crystal, case, functional, remark, largest displacement of O from its ideal site [Å]
rutile TiO2 supercell (12 formula units) with 2 Zn and 4 Ta substituting for Ti atoms, "lowest arrangement found, stress-free, space group Cmmm", r²SCAN+rVV10, not checked against measurements, 0.13
rutile TiO2 supercell (16 formula units) with 1 Ga and 1 P substituting for Ti atoms, "lowest-energy configuration found, zero stress, space group P1", r²SCAN+rVV10, not checked against measurements; the rutile cell can't hold a distortion that may lower it, 0.54
defective BaTiO3 in the perovskite structure with 1 O vacancy and 2 Ti-site Er per 8 f.u., "lowest-energy configuration found, zero stress, space group P1", r²SCAN+rVV10, not checked against measurements, 0.34
perovskite CaTiO3 with 2 K on the Ca site and 1 O vacancy in 8 formula units, "configuration: lowest-energy found, stress: none, space group: Pm", r²SCAN+rVV10, not checked against measurements, 0.47
defective BaTiO3 in the perovskite structure with 1 O vacancy and 2 Ti-site In per 8 f.u., "lowest-energy configuration found, zero stress, space group P1", r²SCAN+rVV10, not checked against measurements, 0.30